With DFT (r2SCAN), we obtain for the (31-2) surface of Sc4TiN5 (space group C2/m) a surface energy per unit area of 1.37 J/m^2.